At the PBEsol level, BiLaCa₂O₆ in C2/m shows a lowest ω_opt(Γ) (< 0 if imaginary) of -32.50 cm-1, an orientationally averaged electronic relative permittivity ε_r,∞ of 4.658 and a directionally averaged long-wavelength refractive index of 2.158.
At the PET-OMAD-S (machine-learned potential) level, Hg₂CdMgS₄ in I4̄2m shows a lowest ω_opt(Γ) (< 0 if imaginary) of 27.65 cm-1.
According to PBEsol, SnZnCd in P6₃mc has a bulk modulus of 56 GPa.
At the PBEsol level, AgZn₂CoMg₂ in C2/m shows a Θ_D (elastic) of 371.6 K.
According to r²SCAN+D3(BJ), tetraarsenic triselenide in R3̄m (under 1.5 GPa pressure) has a volume per atom of 21.9 Å³/atom.
According to r²SCAN, Ga₆PAs₃Sb₂ in P3m1 (remark: without LO-TO splitting) has a highest optical phonon frequency at Γ of 352 cm-1.
At the HISS level, RhAgK₂H₆ in P3̄m1 shows a C33 of 124.6 GPa, a C44 of 3.13 GPa and a polycrystalline Poisson's ratio ν (Hill average) of 0.283.
At the B1WC level, CeRbS₂ in R3̄m (under uniaxial strain of +2.4% in the [11̄00] direction) shows a highest spin moment of any atom of 0.982 μ_B, a strain-induced change in total energy of 3.197 meV atom⁻¹ and a uniaxial stress (tension positive) of 1.596 GPa.
According to HSE06, AlPt₂La in R3̄m has a formation energy from the elements of -1.26 eV per atom.
At the MVS level, Ag₃Pt₃Mo₂ in Amm2 shows a density of electronic states g(E) within roughly 0.2 eV on either side of the Fermi level of 1.078 states/eV per atom.
At the r²SCAN level, GaPt in P6₃/mmc shows a ρλ figure of merit for c-axis transport of 26.66 10⁻¹⁶ Ω m².
According to SCAN, Sc2InAl3N6 in P-3m1 (-0.8% biaxial strain in the (0001) plane) has a calculated E_g (direct) of 2.368 eV.